Crystal, Case, Functional, Remark, Result
gas-phase abstraction Pt(CH3)2(cod) + OH → Pt(CH2)(CH3)(cod) + H2O, "cod: 1,5-cyclooctadiene", r2SCAN-D4//ωB97X-D3(BJ), the same calculation in ωB97M-V missed its lab check on transition metals' reaction enthalpies, molar reaction enthalpy Δ_rH at T = 298 K -94.6 kJ mol⁻¹
"Cu(100) slab, initially bare, with Cl surface coverage of 3.9 atoms per square nanometre", "reaction 1/2 Cl2(g) → Cl(surface), 1.01 nm² cell", rev-vdW-DF2//r2SCAN+rVV10, r2SCAN+rVV10 missed its lab check, mean reaction energy between zero coverage and this coverage -2.10 eV; average reaction energy from 1.0 per nm² to this coverage -2.11 eV